Calculated properties

Formula; Space group; Method; Direction-averaged hole mass mh (harmonic mean) [m0]; c11 [GPa]; c12 [GPa]; c44 [GPa]
cubic K3VTe4; #217; DFT (r2SCAN); 0.650; 28.76; 6.31; -2.01